{"compound": "Zr2N", "space_group": "P-31m", "system": "spin-orbit: if heavy", "method": "phonons alone in r2SCAN, at 300 K", "r2SCAN electron-phonon resistivity at room temperature, SOC-corrected where applicable [μΩ-cm]": 120.39, "electronic mean free path ℓ at room temperature from r²SCAN, with any spin–orbit coupling correction included [nm]": 2.1}